First-principles data

crystal  symmetry  system  functional  result  measured
triclinic Sc<sub>4</sub>SeS<sub>4</sub>(103) surface  P-1  -  r²SCAN  r2SCAN E<sub>ads</sub>(H<sub>2</sub>, molecular) -0.18 eV  -
monoclinic Na<sub>3</sub>GeTeSe<sub>2</sub>  P2<sub>1</sub>/c  -  HSE06  calculated direct gap E<sub>g</sub>^dir 2.65 eV; calculated band gap including spin-orbit coupling 2.48 eV  -
tetragonal NaCaMgCo<sub>2</sub>Ge<sub>2</sub>  P4/nmm  -  PBEsol  theoretical density 4.17 g/cm^3; decomposition energy (negative if stable) 35 meV atom⁻¹; D(E<sub>F</sub>) 0.49 per eV per atom  -
triclinic Dy<sub>15</sub>Mg<sub>2</sub>I<sub>16</sub>Cl<sub>31</sub>  P1  -  optB86b-vdW  mean atomic volume 34 Å³ per atom  -
tetragonal Cu<sub>16</sub>Be<sub>16</sub>H  I4/mmm  no spin  r²SCAN  mean atomic volume 9 Å³ per atom  -
K5Bi6Te12  R-3m  -  r2SCAN+rVV10  theoretical density 5.97 g/cm^3; decomposition energy (negative if stable) 31 meV atom⁻¹; atomisation energy per atom 2.80 eV per atom; D(E<sub>F</sub>) 0.32 per eV per atom  -
YBCO (Ba2YCu3O7)  -  -  r²SCAN  theoretical density 6.43 g/cm^3; decomposition energy (negative if stable) 9 meV atom⁻¹; atomisation energy per atom 5.12 eV per atom; D(E<sub>F</sub>) 0.19 per eV per atom  density = 6.383 g/cm³ (X-ray density from unit cell dimensions)
Zr2ZnGa5  I-4m2  -  r²SCAN  mean atomic volume 17 Å³ per atom  -